Computed values

We ran HISS on Au on C's site in C (space group Fd-3m) (net spin 2 μB at charge -1 and 1 μB at charge -2) and found that its ΔQ (-1/-2) is 1.27 amu^½ Å and its ΔR$_{max}$ between charge states -1 and -2 is 0.08 Å.
We ran HSE06+D3(BJ) on the hydrogen interstitial (H_i) in the vicinity of the monolayer MoS$_{2}$/a-Al$_{2}$O$_{3}$ interface (0.3 Å deep on the ML MoS$_{2}$ side of interface 2, +1 charge state bonded to 1 O, -1 charge state bonded to 1 S) (remark: one site in one model; one charge is only metastable; includes a wider rearrangement of the stack; its depth differs with its charge; this method missed its lab check; includes rebonding) and found that its ΔQ (+1/-1) is 15.8 amu^½ Å.
We ran DFT-r2SCAN on a substitutional C impurity at the N site adjacent to a N vacancy in β-silicon nitride (3-fold Si-coordinated N site (mean distance 1.74 Å) and 3-fold Si-coordinated N site (mean distance 1.74 Å), total magnetic moment 0 μB for q = -2 and 1 μB for q = -3) (remark: the pair isn't bound at some charges) and found that its ΔQ (-2/-3) is 1.43 amu^½ Å and its ΔR$_{max}$ between charge states -2 and -3 is 0.16 Å.
We ran HISS on a substitutional Hg impurity at the In site in bixbyite indium sesquioxide (In site, CN = 6 (O), d$_{avg}$ = 2.19 Å, M = 1 μB (q = 0), 0 μB (q = -1)) and found that its ΔQ (0/-1) is 2.17 amu^½ Å and its ΔR$_{max}$ between charge states 0 and -1 is 0.20 Å.
We ran DFT-HSE06 on interstitial Al in corundum (aluminium oxide) (total magnetic moment 0 μB for q = +3 and 1 μB for q = +2) (remark: one charge is never the lowest (negative U)) and found that its ΔQ (+3/+2) is 2.76 amu^½ Å and its ΔR$_{max}$ between charge states +3 and +2 is 0.29 Å.
We ran DD-r2SCAN on a Ga vacancy in zinc-blende gallium antimonide (total magnetic moment 1 μB for q = -2 and 0 μB for q = -3) (remark: depends on the cell's size) and found that its ΔQ (-2/-3) is 2.27 amu^½ Å and its ΔR$_{max}$ between charge states -2 and -3 is 0.09 Å.
When a vacancy of O next to interstitial H in HfZrO4 (space group Pc) (on the O site with 2 Hf + 1 Zr neighbours at a mean 2.11 Å, net spin 1 μB at charge +2 and 0 μB at charge +1, in a metastable form at charge +1) is calculated with DD-r2SCAN (remark: one charge is never the lowest (negative U); the pair isn't bound at some charges), the ΔQ (+2/+1) is 2.89 amu^½ Å and the ΔR$_{max}$ between charge states +2 and +1 is 0.13 Å.
When O on C's site next to Sc on Si's site in 4H-SiC (space group P63mc) (on the hexagonal site of C and the quasi-cubic site of Si, net spin 1 μB at charge 0 and 0 μB at charge -1) is calculated with HISS, the ΔQ (0/-1) is 1.55 amu^½ Å and the ΔR$_{max}$ between charge states 0 and -1 is 0.23 Å.
When a substitutional Co impurity at the Al site in 2H-aluminum nitride (total magnetic moment 5 μB for q = +1 and 4 μB for q = 0) is calculated with DFT-HSE06, the ΔQ (+1/0) is 0.68 amu^½ Å and the ΔR$_{max}$ between charge states +1 and 0 is 0.06 Å.
We ran DFT-HSE06 on a substitutional Ca impurity at the Ga site adjacent to a Ga vacancy in monoclinic gallia (4-fold O-coordinated Ga site (mean distance 1.84 Å) and 4-fold O-coordinated Ga site (mean distance 1.84 Å), total magnetic moment 3 μB for q = +3 and 4 μB for q = +2) (remark: it has rearranged away from the named sites; the same atoms are lower as another defect; the spin is unsure; one charge is never the lowest (negative U)) and found that its ΔQ (+3/+2) is 4.36 amu^½ Å and its ΔR$_{max}$ between charge states +3 and +2 is 0.69 Å.
When a substitutional O impurity at the F site in cubic CaF$_{2}$ (calcium fluoride) (space group Fm$\bar{3}$m) (total magnetic moment 0 μB for q = +1 and 1 μB for q = 0) is calculated with HISS, the ΔQ (+1/0) is 5.80 amu^½ Å and the ΔR$_{max}$ between charge states +1 and 0 is 0.99 Å.
We ran DFT-r2SCAN on a substitutional Tc impurity at the Si site in α-quartz silicon dioxide (total magnetic moment 2 μB for q = +1 and 1 μB for q = 0) (remark: the spin is unsure) and found that its ΔQ (+1/0) is 3.11 amu^½ Å and its ΔR$_{max}$ between charge states +1 and 0 is 0.37 Å.
We ran DFT-r2SCAN on a Ga antisite on the Zn site adjacent to an In vacancy in monoclinic InGaZnO$_{4}$ (IGZO) (space group P2/m) (cation-ordered model, 6-fold O-coordinated In site, mean neighbour distance 2.19 Å, spin moment 2 μB at charge +2 and 1 μB at charge +1) (remark: the same atoms are lower as another defect; one charge would lose its carrier to a band) and found that its ΔQ (+2/+1) is 1.62 amu^½ Å and its ΔR$_{max}$ between charge states +2 and +1 is 0.11 Å.
We ran HISS on a Si antisite on the Hf site in tetragonal HfSiO$_{4}$ (hafnium orthosilicate) (space group I4$_{1}$/amd) (total magnetic moment 0 μB for q = 0 and 1 μB for q = -1) and found that its ΔQ (0/-1) is 5.52 amu^½ Å and its ΔR$_{max}$ between charge states 0 and -1 is 0.49 Å.
We ran DFT-HSE06 on vacant O site near the junction of GeO$_{2}$ with the (110) surface of Ge (a-GeO$_{2}$ side, 0.6 Å from interface 1, site with 2 Ge nearest neighbors) (remark: one site in one model; one charge is only metastable; this method missed its lab check; includes rebonding) and found that its ΔQ (+2/0) is 21.8 amu^½ Å.
We ran DFT-r2SCAN on a substitutional Ge impurity at the Ga site adjacent to a substitutional Li impurity at the Ga site in wurtzite gallium(III) nitride (space group P6$_{3}$mc) (total magnetic moment 2 μB for q = +1 and 1 μB for q = 0) (remark: one charge would lose its carrier to a band) and found that its ΔQ (+1/0) is 1.17 amu^½ Å and its ΔR$_{max}$ between charge states +1 and 0 is 0.14 Å.
We ran HISS on a substitutional Rh impurity at the Ti site in tetragonal strontium titanium oxide (total magnetic moment 3 μB for q = +2 and 2 μB for q = +1) (remark: depends on the cell's size; may include a distortion of the host itself) and found that its ΔQ (+2/+1) is 1.72 amu^½ Å and its ΔR$_{max}$ between charge states +2 and +1 is 0.09 Å.
We ran DFT-HSE06 on a substitutional Zn impurity at the Ti site in rutile (titania) (net magnetization 0 μB (q = 0), 1 μB (q = -1), metastable geometry for q = -1) (remark: one charge is never the lowest (negative U); depends on the cell's size) and found that its ΔQ (0/-1) is 1.44 amu^½ Å and its ΔR$_{max}$ between charge states 0 and -1 is 0.10 Å.
We ran DFT-HSE06 on a substitutional Cr impurity at the Si site in orthorhombic Si$_{2}$N$_{2}$O (disilicon dinitride oxide) (space group Cmc2$_{1}$) (total magnetic moment 1 μB for q = +1 and 2 μB for q = 0) and found that its ΔQ (+1/0) is 1.20 amu^½ Å and its ΔR$_{max}$ between charge states +1 and 0 is 0.12 Å.
We ran HISS on a substitutional Ge impurity at the P site in zinc-blende indium(III) phosphide (total magnetic moment 1 μB for q = 0 and 0 μB for q = -1) and found that its ΔQ (0/-1) is 2.61 amu^½ Å and its ΔR$_{max}$ between charge states 0 and -1 is 0.13 Å.
We ran HISS on a substitutional Bi dopant adjacent to N at an interstitial site in diamond cubic silicon (total magnetic moment 0 μB for q = +2 and 1 μB for q = +1) and found that its ΔQ (+2/+1) is 1.72 amu^½ Å and its ΔR$_{max}$ between charge states +2 and +1 is 0.21 Å.
We ran DFT-r2SCAN on W at an interstitial site in ZB gallium(III) arsenide (total magnetic moment 1 μB for q = +1 and 0 μB for q = 0) and found that its ΔQ (+1/0) is 2.98 amu^½ Å and its ΔR$_{max}$ between charge states +1 and 0 is 0.16 Å.
We ran DFT-HSE06 on a substitutional Ba impurity at the Zr site in baddeleyite (zirconium oxide) (total magnetic moment 0 μB for q = 0 and 1 μB for q = -1) (remark: one charge is never the lowest (negative U)) and found that its ΔQ (0/-1) is 4.01 amu^½ Å and its ΔR$_{max}$ between charge states 0 and -1 is 0.45 Å.
When a substitutional P impurity at the Si site in zircon (ZrSiO$_{4}$) (net magnetization 1 μB (q = 0), 0 μB (q = -1), metastable geometry for q = 0) is calculated with DFT-r2SCAN (remark: one charge is never the lowest (negative U); it has rearranged away from the named sites), the ΔQ (0/-1) is 7.13 amu^½ Å and the ΔR$_{max}$ between charge states 0 and -1 is 0.99 Å.